HfZrO4 [Pc], Co_Hf center, polar orthorhombic phase, Hf and Zr in alternate (001) planes, charge -2, spin 3/2, about C1 symmetry, nucleus: Zr with 7 O at 1.98 to 2.29 Å, 3.6 Å from the atom with the most spin by DD-PBE0 on HSE06 geometries (remark: not checked against measurements; the sign means little, as η is near 1) → quadrupole coupling eQVzz/h of ⁹¹Zr -28.3 MHz
monoclinic ZrO2, Al_Zr–N_O, charge +3, spin 1/2, on the O site with 3 Zr at a mean 2.09 Å, about C1 symmetry, nucleus: Zr with 6 O at 2.01 to 2.28 Å and 1 N at 2.86 Å, 2.86 Å from the atom with the most spin by r2SCAN on HSE06 geometries → quadrupole coupling eQVzz/h of ⁹¹Zr 57.0 MHz, net spin on the atom (in its Voronoi cell) 0.017 electrons